{"compound": "gas-phase reaction SiH3OCH(CH3)2 → SiHOCH(CH3)2 + H2", "method": "PBE0-D3(BJ)", "remark": "not checked against measurements", "molar reaction enthalpy at 298 K [kJ mol⁻¹]": 185.8, "ΔS at 298 K and 1 bar [J/(mol K)]": 109}
{"compound": "gas-phase reaction TeH(NMe2) → Te + HNMe2", "method": "ωB97M(2)//PBE0-D3(BJ)", "remark": "not checked against measurements; spin-orbit coupling is treated only roughly", "enthalpy change of the reaction at 298 K [kJ mol⁻¹]": 59.3}
{"compound": "the gas-phase reaction CH3OH → HCHO + H2", "method": "r2SCAN-D4//PBE0-D3(BJ)", "remark": "not checked against measurements", "molar reaction enthalpy at 298 K [kJ mol⁻¹]": 96.9}
{"compound": "gas-phase reaction SiCl3(StBu) → SiCl3(SH) + Me2C=CH2", "method": "CCSD(T)//PBE0-D3(BJ)", "remark": "not checked against measurements", "enthalpy change of the reaction at 298 K [kJ mol⁻¹]": 77.8}
{"compound": "gas-phase reaction B(iBu)3 → BH(iBu)2 + Me2C=CH2", "method": "ωB97M-V//PBE0-D3(BJ)", "remark": "not checked against measurements", "enthalpy change of the reaction at 298 K [kJ mol⁻¹]": 116.2, "reaction free energy at 298 K and 1 bar [kJ mol⁻¹]": 58, "reaction free energy at 500 K and 1 bar [kJ mol⁻¹]": 17, "reaction free energy at 700 K and 1 bar [kJ mol⁻¹]": -23}
{"compound": "silylation channel of the gas-phase MoO2F2 + SiH4 reaction leading to MoO2(SiH3)F + HF", "method": "CCSD(T)//ωB97X-D3(BJ)", "remark": "not checked against measurements; a species has a lower, rearranged form", "ΔH of reaction at 298 K [kJ mol⁻¹]": 101.5}
{"compound": "the gas-phase protolysis MoH2Cp2 + HCOOH → MoH2(HCOO)Cp + CpH", "method": "PW6B95-D3(BJ)//ωB97X-D3(BJ)", "remark": "the same calculation in ωB97M-V missed its lab check on transition metals' reaction enthalpies; a ground state's spin is unsure", "ΔH of reaction at 298 K [kJ mol⁻¹]": 163.0}
{"compound": "gas-phase reaction AlH2(CH3CH(CH3)O) → AlH2(CH3) + CH3CHO", "method": "PBE0-D3(BJ)", "remark": "not checked against measurements", "molar reaction enthalpy at 298 K [kJ mol⁻¹]": 176.1, "ΔS at 298 K and 1 bar [J/(mol K)]": 186}
{"compound": "gas-phase reaction Al(N(CH3)2)2I → Al(N(CH3)2)2 + I", "method": "RPBE//PBE0-D3(BJ)", "remark": "not checked against measurements", "molar reaction enthalpy at 298 K [kJ mol⁻¹]": 310.8}
{"compound": "gas-phase reaction TaH(NMe2)4 → Ta(NMe2)3 + HNMe2", "method": "PBE0-D3(BJ)", "remark": "not checked against measurements", "enthalpy change of the reaction at 298 K [kJ mol⁻¹]": 229.3, "reaction entropy change at 298 K, 1 bar [J/(mol K)]": 186}
{"compound": "gas-phase reaction TiEt4 → TiHEt3 + C2H4", "method": "ωB97M(2)//PBE0-D3(BJ)", "remark": "not checked against measurements", "enthalpy change of the reaction at 298 K [kJ mol⁻¹]": 135.0}
{"compound": "gas-phase reaction MoCl5 + H2O → MoCl4(OH) + HCl", "method": "r2SCAN-D4//PBE0-D3(BJ)", "remark": "not checked against measurements", "enthalpy change of the reaction at 298 K [kJ mol⁻¹]": -4.2}
{"compound": "bimolecular gas-phase addition [Nb((CH3)3CN)(N(CH3)2)3] + H2O → [Nb((CH3)3CNH)(N(CH3)2)3(OH)]", "method": "r2SCAN-D4//ωB97X-D3(BJ)", "remark": "not checked against measurements", "ΔH of reaction at 298 K [kJ mol⁻¹]": -71.2}
{"compound": "gas-phase ligand exchange SiH3N(CH3)2 + Al(C2H5)3 → SiH3CH2CH3 + Al(N(CH3)2)(C2H5)2", "method": "CCSD(T)//ωB97X-D3(BJ)", "remark": "not checked against measurements", "ΔH of reaction at 298 K [kJ mol⁻¹]": -54.8}
{"compound": "gas-phase reaction SiMe3(NMe2) + H2O → SiMe2(NMe2)(OH) + CH4", "method": "ωB97M(2)//PBE0-D3(BJ)", "enthalpy change of the reaction at 298 K [kJ mol⁻¹]": -113.3}
{"compound": "gas-phase conversion of Co(CH2CHCH2)(CO)3 to Co(HCOO)(CO)3 via protonolysis by HCOOH with release of CH3CHCH2", "method": "r2SCAN-D4//ωB97X-D3(BJ)", "remark": "the same calculation in ωB97M-V missed its lab check on transition metals' reaction enthalpies", "ΔH of reaction at 298 K [kJ mol⁻¹]": 39.0}
{"compound": "gas-phase reaction RuOF2 → RuOF + F", "method": "optB88-vdW//PBE0-D3(BJ)", "remark": "not checked against measurements; a ground state's spin is unsure", "molar reaction enthalpy at 298 K [kJ mol⁻¹]": 456.4}
{"compound": "gas-phase reaction Zn(C2H5)I → ZnHI + C2H4", "method": "RPBE//PBE0-D3(BJ)", "remark": "not checked against measurements", "molar reaction enthalpy at 298 K [kJ mol⁻¹]": 91.1}
{"compound": "the gas-phase reaction Pt(CH3)2(CO)2 → Pt(CH3)2(CO) + CO", "method": "ωB97M(2)//PBE0-D3(BJ)", "remark": "not checked against measurements", "molar reaction enthalpy at 298 K [kJ mol⁻¹]": 145.2}
{"compound": "gas-phase reaction CH3CH(CH3)CH2CH(CH3)CH3 → CH3CH(CH3)CH2CHCH3 + CH3", "method": "ωB97M-V//PBE0-D3(BJ)", "remark": "not checked against measurements", "molar reaction enthalpy at 298 K [kJ mol⁻¹]": 365.6}
{"compound": "gas-phase reaction HfCpCl3 + Si(OCH3)(OSiH3)3 → Hf(CH3O)CpCl2 + SiCl(OSiH3)3", "system": "second reactant: a molecular model of a methoxy group; surface modeled: silica", "method": "PBE0-D3(BJ)//ωB97X-D3(BJ)", "remark": "not checked against measurements", "ΔH of reaction at 298 K [kJ mol⁻¹]": 29.1}
{"compound": "vapor-phase conversion of SiH2I2 and AlCl3 into SiHClI2 and AlHCl2 by exchange of ligands", "method": "CCSD(T)//ωB97X-D3(BJ)", "remark": "not checked against measurements", "ΔH of reaction at 298 K [kJ mol⁻¹]": 60.1}
{"compound": "gas-phase reaction Sn(NEt2)4 → SnH(NEt2)3 + EtN=CHMe", "method": "r2SCAN-D4//PBE0-D3(BJ)", "remark": "not checked against measurements", "enthalpy change of the reaction at 298 K [kJ mol⁻¹]": 74.1}
{"compound": "gas-phase reaction Mo(acac)3 → Mo(acac)2 + acac", "system": "acac: acetylacetonate", "method": "r2SCAN-D4//PBE0-D3(BJ)", "remark": "not checked against measurements", "molar reaction enthalpy at 298 K [kJ mol⁻¹]": 404.0}